Calculated properties

| compound | symmetry | system | method | remark | vacuum work function [eV] |
|---|---|---|---|---|---|
| Sc3AgIn2 (110) | P4/mmm, No. 123 | film 9.5 angstroms in thickness | DFT-PBEsol | - | 3.9 |
| PdNi4S8 (001) | F-43m, No. 216 | film 9.4 angstroms in thickness | DFT-r2SCAN | - | 5.5 |
| D019 La3Al (0001) | - | film 8.1 angstroms in thickness | DFT-HSE06 | - | 3.2 |
| LaCoGe2 (001) | Cmcm, No. 63 | film 6.3 angstroms in thickness | DFT-r2SCAN | - | 3.9 |
| Y2ZrCo2 (100) | Immm, No. 71 | film 5.6 angstroms in thickness | DFT-r2SCAN | - | 3.3 |
| Ag5Al4 (100) | I4/mmm, No. 139 | film 8.7 angstroms in thickness | DFT-HSE06 | doubtful | 4.2 |
| HfZrAg (110) | I4mm, No. 107 | film 11.3 angstroms in thickness | r2SCAN+SOC | - | 3.8 |
| TaRhNiZn (100) | I-4m2, No. 119 | film 7.7 angstroms in thickness | DFT-HSE06 | - | 4.6 |
| Ti2MoPd | Fm-3m | (110) surface, 11.0 Å film | r2SCAN+SOC | - | 4.4 |
| SrAg2GaSn (010) | Imm2, No. 44 | film 4.5 angstroms in thickness | BLYP | - | 2.9 |
| Zn2VO4 (100) | C2/m, No. 12 | film 15.2 angstroms in thickness | DFT-PBEsol | - | 4.4 |
| Fe4Pd5 (100) | I4/mmm, No. 139 | film 8.0 angstroms in thickness | GAM | - | 4.3 |
| Ag4CuIn | P4/mmm | (110) surface, 8.4 Å film | DFT (LDA) | - | 4.7 |
| awaruite (Ni3Fe) | - | (311)-oriented surface, film 4.2 angstroms in thickness | optPBE-vdW | - | 4.9 |
| BiSb3SeTe5 | - | Mg substituting for Sb (site 2 of 3) in a sheet, 1 in 6 | PBEsol+D3 | doubtful | 5.3 |
| AuAg3In (11-20) | R3m, No. 160 | film 10.4 angstroms in thickness | r2SCAN+SOC | - | 4.2 |